First-principles data

Formula & Space group & System & Method & Remark & Result \\
\hline
lutetium copper oxide Lu2Cu2O5 & Pna2_1, no. 33 & (100) face, top layer half a layer of O, then Cu, Lu, half a layer of O, O, 2 O, Lu, Cu, Cu, Lu, 2 O, O, 2 O, Lu, Cu, Cu, Lu, 2 O, O, 2 O, Lu, Cu, Cu, Lu, 2 O and O, from the bulk band edges & r²SCAN & - & ionization energy 5.82 eV \\
rhombohedral lithium metaniobate & R3c, no. 161 & tin substituting for niobium (Sn_Nb) & DD-RSH-CAM & further charges may be stable & full width at half maximum of the emission band at 300 K for electron capture at charge 0 0.79 eV \\
Ba3Al(BO3)3 & R-3, no. 148 & oxygen self-interstitial (O_i) & r²SCAN with HSE06 band edges & - & unpaired electron number in the q = +1 state 1; unpaired electron number in the q = 0 state 0.00; unpaired electron number in the q = -1 state 1; unpaired electron number in the q = -2 state 0.00 \\
Tc2MnBe16 & R3m & - & r²SCAN & - & magnetization M 0.00 μB/atom \\
ordered Hf0.5Zr0.5O2 & Pc, no. 7 & aluminum–aluminum complex (Al_Hf–Al_Hf), long-range-ordered alloy & HSE & - & net magnetic moment of the defect with charge -2 0 μ_B \\
BaCa2P2 & P-3m1 & (10-11) surface, ending in Ca over P, from the bulk band edges & r²SCAN+rVV10 & - & ionization energy 3.50 eV \\
C15 LuRh2 (100) & - & top layer half a layer of Rh, then Lu & r²SCAN & - & outward relaxation of surface Rh atoms relative to the slab center -0.17 angstrom \\
ordered Hf0.25Ti0.75O2 (010) & P-1, no. 2 & top layer O, then O, O, O and Hf & r²SCAN & - & outward relaxation of surface O atoms relative to the slab center -0.07 angstrom \\